Simulation summary

At the DFT-r2SCAN level, ruthenium (Fm3̄m, #225) (stretched equally in all directions within (110), thickness unconstrained) (remark: not checked against measurements; in r2SCAN an instability sets in before the peak) shows an ideal biaxial strength (first peak of the true stress) of 45.2 GPa, an engineering biaxial strain at the peak stress of 14 % and a ratio of the ideal strength to the biaxial modulus of 0.064.